First-principles data

Crystal & Space group & Case & Method & Result \\
\hline
BiPtSr & F$\bar{4}$3m, cubic & - & DFT-r2SCAN & reflectance difference between polarizations at 633 nm 0 points; a* − b* 8.0 \\
Cs$_3$P$_3$O$_2$F$_{16}$ & P$\bar{1}$, triclinic & - & r²SCAN+rVV10 & calculated band gap 4.84 eV \\
Sn$_4$Tl$_3$CsS$_6$ & R3, rhombohedral & (0001) facet & r²SCAN+rVV10 & γ$_{surf}$ 0.30 J/m^2 \\
Hf$_4$C$_3$Br$_2$ & P$\bar{3}$m1, trigonal & gap: HSE06, wavelength: 193, period: 100, width: 30, height: 150 & Meep, on r²SCAN & wire-grid extinction ratio (ER) at λ = 193 nm 36.4 dB; wire-grid polarizer transmittance at 193 nm 27 % \\
AlLaN$_2$ & Pbca, orthorhombic & spin-unpolarized & DFT-r2SCAN & mass density 5.66 g/cm³; atomisation energy per atom 5.70 eV per atom \\
TaLaCa$_2$O$_6$ & P2$_1$, monoclinic & temperature: 300 & Boltzmann equation in r²SCAN & r²SCAN-calculated mean κ$_{ph}$ at 300 K 2.01 W/mK; smallest eigenvalue of the κ$_L$ tensor at 300 K (r2SCAN-BTE) 1.99 W/mK; r2SCAN Boltzmann-transport lattice thermal conductivity anisotropy (highest/lowest direction) at 300 K 1.03; mean relative phonon linewidth at 300 K (r2SCAN) 3.9 %; wave-like tunneling fraction of the lattice thermal conductivity at 300 K from the Boltzmann transport equation with r2SCAN 26.67 % \\
CaLaTi2O5N & Pc & - & r²SCAN with the gap of HSE06, with independent particles & film k at 532 nm 0.00; n (film, λ = 532 nm) 2.63 \\
Zn$_4$Ag$_2$Li$_3$ & P$\bar{3}$m1, trigonal & - & DFT-r2SCAN & E$_{form}$ -0.18 eV per atom \\